Calculated properties

monoclinic Mn2IrCu [C2/m, #12] | PBE (remark: doubtful: the average over energy may be far from the value at the Fermi level itself, and can even change the other way) | density of states within about 0.4 eV of the Fermi energy 1.022 states/eV per atom
hexagonal Ta3SnTe6 [P63/mcm, #193] | PBEsol (remark: doubtful) | density of states within about 0.4 eV of the Fermi energy 0.376 states/eV per atom